Simulation summary

PBE+D3(BJ) run on W₂S₃Se in P2/m, atomically thin sheet, 2-layer stack finished: ionization potential (IP) = 5.47 eV
DFT (PBEsol) run on Al₂NP in R3̄m finished: DOS within ~0.2 eV of E_F = 0.207 states/eV per atom, average electron speed at the Fermi level = 8.322 10⁵ m/s, Hill-averaged shear modulus G_H = 55.39 GPa, E_VRH = 148.0 GPa, C11 = 197.1 GPa, C12 = 122.3 GPa
DFT (r2SCAN) run on SnPb₄Te₅ in R3̄m finished: atomic volume = 34.4 Å³/atom
HSE03 run on BC₂N in Pmm2 finished: theoretical E_g = 2.56 eV; vs lab value: BC2N (phase not stated): band gap = 2.0 eV
DFT (PBEsol) run on SnGeSeTe in R3m, (11-20) surface, 8.4 Å film finished: ionization potential (IP) = 4.67 eV
DFT (PBEsol) run on Li6CdZn in R-3m, Au substituting for Li (next to 1 Cd, 10 Li and 3 Zn), 1 in 24 finished: substitution energy E_sub = -1.28 eV
DFT (PBE) run on GaP (gallium monophosphide), (110) surface, slab thickness = 3.9 Å finished: avg. NN distance r_NN = 2.305 Å, slab thickness d between the centres of the outermost atoms = 2.346 Å, shortest interatomic distance d_min = 2.305 Å
WC run on GaIn₅N₆ in P31m, Zn-for-In substitution (Zn_{In}) (site 2 of 2), 1/15 substitution (remark: doubtful: it includes the strain energy of another functional's geometry) finished: substitution energy E_sub = 1.26 eV
HSEsol run on orthorhombic distrontium silicide(010) in Pnma, slab thickness = 7.7 Å finished: theoretical E_g = 0.26 eV
DFT (PBE) run on In₃BNP₃ in Amm2 finished: a-axis length = 3.742 Å, unit-cell edge length b = 7.651 Å, cell length c = 10.98 Å, calculated density = 4.883 g cm⁻³, avg. NN distance r_NN = 2.106 Å, mean interatomic distance between boron and its 4 nearest neighbouring atoms = 2.082 Å
DFT (r2SCAN) run on AlGa₃In₄N₈ in P3m1, Sn-for-In substitution (Sn_{In}) (site 2 of 4), 1/12 substitution finished: substitution energy E_sub = 0.65 eV
PBE+D3(BJ) run on Cu₂STe in P4mm, atomically thin sheet, 3-layer stack finished: avg. NN distance r_NN = 2.373 Å, geometric thickness (center to center of the outermost atoms) = 14.18 Å, mean spacing of neighbouring layers = 5.460 Å